Computed values

| Crystal | Space group | Case | Theory | Remark | DOS within ~0.4 eV of E_F [states/eV per atom] |
|---|---|---|---|---|---|
| Pd3Au4Cu | C2/m | neutral Cu vacancy, 32-atom cell | r2SCAN+SOC | doubtful: the average over energy may be far from the value at the Fermi level itself, and can even change the other way | 0.541 |
| Pd5Bi2 | P-1 | - | HSE06 | - | 0.367 |
| BaAu2GaAl | Cmme | Pt substituting for Au (5-fold site), 1 in 12 | optB88-vdW | - | 0.561 |
| Sn2GeSi | P63mc | neutral Ge antisite on the Si site (Ge_Si), 32-atom host supercell | revTPSS | - | 0.220 |
| YCu7O12 | Im-3 | neutral O interstitial, 40-atom cell | SOGGA11 | - | 0.410 |
| LaAuAs | P3m1 | neutral As antisite on the Au site (As_Au), 27-atom host supercell | vdW-DF-C09 | doubtful: a reported test of magnetic order or of stability may not show what is said of it | 0.412 |
| AgAl | P3m1 | Zn substituting for Al (site 1 of 3), 3.7% Zn | r²SCAN | - | 0.278 |
| NiAl3 | Pmmm | Ge substituting for Al (next to 10 Al and 2 Ni), 1 in 24 | GGA-PBEsol | - | 0.383 |
| Y8BTe4S3 | R-3m | - | r²SCAN | - | 0.317 |
| CsCl-type LaTl | Pm-3m | - | GGA-PBEsol | - | 0.918 |
| UReB3 | P63/mmc | - | GGA-PBEsol | - | 0.742 |
| W3MoSi2C6 | P3m1 | neutral W vacancy (site 2 of 3), 48-atom cell | r²SCAN | - | 0.393 |